cubic BAs in F-43m, interstitial Al; DD-RSH-CAM (remark: this charge state isn't settled); distance from the Al atom to its nearest neighbour, B (charge +2): 2.12 Å; distance from the Al atom to its nearest neighbour, B (charge +1): 2.10 Å; distance from the Al atom to its nearest neighbour, B (charge 0): 2.10 Å